Crystal & Symmetry & Case & Functional & ⟨δ⟩ relative to Ir metal [mm/s] \\
\hline
Nb6Ir7Al16 & Fm-3m & 193Ir Mössbauer spectrum & DFT-r2SCAN & 0.75 \\
triclinic Mn2RuIr6 & P-1 & 193Ir Mössbauer spectrum & DFT-r2SCAN & 0.46 \\